PBEsol ΔSCF on r2SCAN geometries predicts that La on Zr's site next to P on Si's site in ZrSiO4 [I41/amd] (charge 0, atom: P with 4 O at 1.53 to 1.55 Å, part of the defect) (remark: such values missed their lab check, which had only other elements) has a core-level P 2p binding-energy shift (relative to P on Si's site at charge +1) of -0.43 eV.

HSE06 ΔSCF on r2SCAN geometries gives Mg on Ga's site next to O on P's site in zinc-blende GaP [F-43m] (charge -2, atom: P with 3 Ga at 2.32 to 2.34 Å and 1 Mg at 2.58 Å, 2.6 Å from the defect) (remark: such values missed their lab check, which had only other elements; one k-point can split like atoms by about 0.3 eV) a core-level P 2p binding-energy shift (relative to the perfect crystal) of -1.09 eV.

HSE06 ΔSCF on r2SCAN geometries predicts that B on In's site next to interstitial H in zinc-blende InP [F-43m] (charge +1, atom: P with 1 B at 1.96 Å and 3 In at 2.64 to 2.66 Å, 2.0 Å from the defect) (remark: such values missed their lab check, which had only other elements; one k-point can split like atoms by about 0.3 eV) has a core-level P 2p binding-energy shift (relative to the perfect crystal) of 0.75 eV.